Computed values

Q: What does r2SCAN+rVV10 give for the lithium thallium gallium iodide LiTl2GaI4 (P2/m, monoclinic)?
A: The CBM effective mass is 0.33 m₀.

Task: estimate the r2SCAN result for the cesium lithium gallium fluoride Cs2LiGa3F12 (R-3m, rhombohedral).
Answer: CBM effective mass 0.56 m₀

Task: estimate the r2SCAN+rVV10 result for C13H12O2 (P-1, triclinic).
Answer: CBM effective mass 2.30 m₀

Task: estimate the r2SCAN result for Li3SbO4 (P2/c).
Answer: CBM effective mass 0.60 m₀

Q: What does r2SCAN give for CaP6N12H4 (Cmce)?
A: The CBM effective mass is 0.74 m₀.

Task: estimate the r2SCAN+rVV10 result for Tl2PbSiTe4 (I-42m, tetragonal).
Answer: CBM effective mass 0.52 m₀

Q: What does r2SCAN+rVV10 give for the sodium barium scandium bromide NaBaScBr6 (P-31c, trigonal)?
A: The CBM effective mass is 15.00 m₀.

Task: estimate the r2SCAN result for BaReO4F (C2/m).
Answer: CBM effective mass 3.40 m₀

Task: estimate the r2SCAN+rVV10 result for the thallium magnesium aluminum chloride TlMgAlCl6 (P312, trigonal).
Answer: CBM effective mass 1.30 m₀

Q: What does r2SCAN+rVV10 give for HfHTeBr (R3m, rhombohedral)?
A: The CBM effective mass is 0.66 m₀.

Task: estimate the r2SCAN+U result for the zinc chromium vanadium oxide Zn2CrV3O8 (R-3, rhombohedral).
Answer: CBM effective mass 7.90 m₀

Q: What does r2SCAN give for HgHF3 (P2_1/c, monoclinic)?
A: The CBM effective mass is 0.44 m₀.

Q: What does r2SCAN give for Sr6GaN5 (P63/mcm)?
A: The CBM effective mass is 0.35 m₀.

Q: What does r2SCAN give for Tb3SbO7 (Cmcm, orthorhombic)?
A: The CBM effective mass is 0.55 m₀.

Task: estimate the r2SCAN result for the rubidium yttrium fluoride RbYF4 (Cmcm, orthorhombic).
Answer: CBM effective mass 0.60 m₀

Q: What does r2SCAN give for the promethium bismuth protactinium oxide PmBiPa2O8 (Pmmm, orthorhombic)?
A: The CBM effective mass is 1.50 m₀.

Task: estimate the r2SCAN result for RbBi2(SeO3)F5 (P21/c).
Answer: CBM effective mass 1.50 m₀

Q: What does r2SCAN give for NaGe2O2(AsO4) (C2/c)?
A: The CBM effective mass is 1.10 m₀.

Q: What does r2SCAN+rVV10 give for K2CeHgS4 (P2/m)?
A: The CBM effective mass is 42.00 m₀.

Task: estimate the r2SCAN+rVV10 result for the calcium aluminum antimonide Ca3AlSb3 (Pnma, orthorhombic).
Answer: CBM effective mass 0.32 m₀

Task: estimate the r2SCAN result for the barium titanium oxide BaTi2O5 (Pnma, orthorhombic).
Answer: CBM effective mass 2.20 m₀

Task: estimate the r2SCAN+rVV10 result for FrPH2 (Pmmn, orthorhombic).
Answer: CBM effective mass 0.38 m₀

Q: What does r2SCAN+rVV10 give for C2H2BrN3 (Pbca, orthorhombic)?
A: The CBM effective mass is 4.50 m₀.

Q: What does r2SCAN+rVV10 give for C15H14CuIN6O2 (P-1, triclinic)?
A: The CBM effective mass is 9.60 m₀.